DFT results

r2SCAN shifted to the HSE06 gap gives rhombohedral calcium hexafluoroplatinate in R-3 a RI at 589 nm (polarization ⊥ c) of 1.59 and a real part of the refractive index for E ∥ c at 589 nm of 1.61.

r2SCAN+rVV10 shifted to the HSE06 gap gives triclinic C26H46Si2 in P-1 a n(589 nm) at 27° from the a axis of 1.60, a refractive index at 589 nm in a direction 24° from the b axis of 1.61 and a refractive index (589 nm, 37° from c) of 1.74.

r2SCAN shifted to the HSE06 gap gives monoclinic Cu2MgSiSe2S2 in C2 a refractive index (589 nm, 17° from c) of 2.61, a refractive index for 589 nm light polarised parallel to the b-axis of 2.61 and a n(589 nm) at 44° from the a axis of 2.72.

r2SCAN shifted to the HSE06 gap gives tetragonal Ba2Cu2Cm2Ti2O11 in P4/mmm a RI at 589 nm (polarization ⊥ c) of 2.54 and a real part of the refractive index for E ∥ c at 589 nm of 2.20.

r2SCAN+rVV10 shifted to the HSE06 gap predicts that C12H12N2O3 in P-1 has a refractive index at 589 nm in a direction 34° from the b axis of 1.60, a refractive index (589 nm, 40° from c) of 1.95 and a n(589 nm) at 30° from the a axis of 2.21.

r2SCAN+rVV10 shifted to the HSE06 gap gives KGdSeS in R3m a RI at 589 nm (polarization ⊥ c) of 2.44 and a real part of the refractive index for E ∥ c at 589 nm of 2.27.

r2SCAN shifted to the HSE06 gap predicts that orthorhombic Li2NdReN4 in Pmn21 has a RI at 589 nm (along a) of 2.79, a refractive index for 589 nm light polarised parallel to the b-axis of 2.64 and a real part of the refractive index for E ∥ c at 589 nm of 2.65.

r2SCAN shifted to the HSE06 gap gives rhombohedral EuAl2As2O7 in R32 a RI at 589 nm (polarization ⊥ c) of 1.79 and a real part of the refractive index for E ∥ c at 589 nm of 1.73.

r2SCAN+rVV10 shifted to the HSE06 gap gives orthorhombic scandium oxybromide in Pmmn a RI at 589 nm (along a) of 2.07, a refractive index for 589 nm light polarised parallel to the b-axis of 1.89 and a real part of the refractive index for E ∥ c at 589 nm of 1.99.

r2SCAN shifted to the HSE06 gap gives tetragonal La2HfN2S2 in I4/mmm a RI at 589 nm (polarization ⊥ c) of 2.92 and a real part of the refractive index for E ∥ c at 589 nm of 2.98.

r2SCAN+rVV10 shifted to the HSE06 gap predicts that monoclinic Ga2AlAsTe3 in Cm has a refractive index for 589 nm light polarised parallel to the b-axis of 3.32, a n(589 nm) at 34° from the a axis of 3.70 and a refractive index (589 nm, 43° from c) of 3.76.

r2SCAN+rVV10 shifted to the HSE06 gap predicts that orthorhombic GeAs2Te4 in Pnma has a RI at 589 nm (along a) of 5.40, a refractive index for 589 nm light polarised parallel to the b-axis of 4.48 and a real part of the refractive index for E ∥ c at 589 nm of 5.48.

r2SCAN shifted to the HSE06 gap predicts that monoclinic Sr2CaUN4 in P2/m has a n(589 nm) at 52° from the a axis of 2.59, a refractive index (589 nm, 34° from c) of 2.74 and a refractive index for 589 nm light polarised parallel to the b-axis of 2.80.

r2SCAN+rVV10 shifted to the HSE06 gap predicts that monoclinic InNbOCl4 in C2 has a refractive index along a* (λ = 589 nm) of 2.30, a refractive index for 589 nm light polarised parallel to the b-axis of 2.64 and a real part of the refractive index for E ∥ c at 589 nm of 3.58.

r2SCAN+U shifted to the HSE06 gap gives trigonal AgCoIrF6 in P-31c a RI at 589 nm (polarization ⊥ c) of 1.69 and a real part of the refractive index for E ∥ c at 589 nm of 1.64.

r2SCAN+rVV10 shifted to the HSE06 gap predicts that monoclinic Cs3PrSm2Se6 in C2/m has a refractive index at 589 nm normal to the ab plane of 2.36, a refractive index for 589 nm light polarised parallel to the b-axis of 2.49 and a RI at 589 nm (along a) of 2.49.